With PBE, we obtain for ferroelectric orthorhombic HfO2 (+3% strain along [100], no Poisson relaxation) a mean distance to the nearest neighbour of 2.062 Å, a shortest distance from Hf to its first shell of neighbours of 2.040 Å and a longest distance from Hf to its first shell of neighbours of 2.419 Å. With PBE, we obtain for monoclinic Ta2Nb3N5 in Cm ((001) in-plane biaxial strain of +2%, no out-of-plane cell relaxation) a mean distance to the nearest neighbour of 2.241 Å, a shortest distance from Nb to its first shell of neighbours of 2.237 Å and a longest distance from Nb to its first shell of neighbours of 2.291 Å. Calculations on tetragonal Na2HgO2 in I4/mmm (+1.2% [100]/[001] shear strain) with PBE yield a mean distance to the nearest neighbour of 2.150 Å, a shortest distance from Hg to its first shell of neighbours of 2.011 Å and a longest distance from Hg to its first shell of neighbours of 2.011 Å. With PBE, we obtain for Sn2Ge3Te5 in C2/m (+3.6% shear strain between [100] and [010]) a mean distance to the nearest neighbour of 2.994 Å, a shortest distance from Te to its first shell of neighbours of 2.960 Å and a longest distance from Te to its first shell of neighbours of 3.230 Å. Calculations on BeLa2Sb2S in P-6m2 (on the lattice of BeLa2Sb2Se) with r2SCAN yield a mean distance to the nearest neighbour of 2.737 Å and a mean distance from the S site to its 6 nearest neighbours of 3.300 Å. Calculations on tetragonal AlCo6InN2 in P4/mmm (with the lattice vectors of ScCo6InN2) with PBEsol yield a mean distance to the nearest neighbour of 2.043 Å and a mean distance from the Al site to its 12 nearest neighbours of 2.623 Å. With PBEsol, we obtain for a two-dimensional crystal of RuPO3 a mean distance to the nearest neighbour of 1.693 Å, a height between the outermost atoms of 2.921 Å, a lattice constant a of 4.793 Å and a mean distance from the Ru site to its 6 nearest neighbours of 2.196 Å. Calculations on monoclinic LiYO2 in P2_1/c ((001) in-plane biaxial strain of +2.4%, no out-of-plane cell relaxation) with PBE yield a mean distance to the nearest neighbour of 2.035 Å, a shortest distance from Li to its first shell of neighbours of 1.939 Å and a longest distance from Li to its first shell of neighbours of 2.033 Å. Calculations on a two-dimensional crystal of CdSMoO6 with r2SCAN yield a mean distance to the nearest neighbour of 1.743 Å, a height between the outermost atoms of 7.719 Å, a lattice constant a of 5.197 Å and a mean distance from the S site to its 4 nearest neighbours of 1.807 Å. With PBEsol, we obtain for monoclinic IrPtGeSi in P2_1/m (-4.5% strain along [010], no Poisson relaxation) a mean distance to the nearest neighbour of 2.405 Å, a shortest distance from Pt to its first shell of neighbours of 2.420 Å and a longest distance from Pt to its first shell of neighbours of 2.802 Å. With PBE, we obtain for monoclinic PtPdNi2Ge4 in Pm (-3% strain along [001], no Poisson relaxation) a mean distance to the nearest neighbour of 2.424 Å, a shortest distance from Ni to its first shell of neighbours of 2.424 Å and a longest distance from Ni to its first shell of neighbours of 2.945 Å. With PBE, we obtain for InGaS3 in C2/m (+2% biaxial strain in the (100) plane, other dimensions held) a mean distance to the nearest neighbour of 2.388 Å, a shortest distance from Ga to its first shell of neighbours of 2.317 Å and a longest distance from Ga to its first shell of neighbours of 2.376 Å. Calculations on orthorhombic MnCoSi (+1.5% [010]/[100] shear strain) with PBE yield a mean distance to the nearest neighbour of 2.336 Å, a shortest distance from Mn to its first shell of neighbours of 2.497 Å and a longest distance from Mn to its first shell of neighbours of 2.762 Å. Calculations on ZrO2 in P42/nmc (-2.4% biaxial strain in the (001) plane, other dimensions held) with PBEsol yield a mean distance to the nearest neighbour of 2.058 Å, a shortest distance from O to its first shell of neighbours of 2.058 Å and a longest distance from O to its first shell of neighbours of 2.058 Å. Calculations on cubic Pt3Fe in Pm-3m (with the lattice vectors of Pt3Sn) with PBE yield a mean distance to the nearest neighbour of 2.871 Å and a mean distance from the Fe site to its 12 nearest neighbours of 2.871 Å. Calculations on rhombohedral ScBi2GaO6 in R3 (with the lattice vectors of ScBi2AlO6) with PBE yield a mean distance to the nearest neighbour of 2.064 Å and a mean distance from the Ga site to its 6 nearest neighbours of 2.013 Å.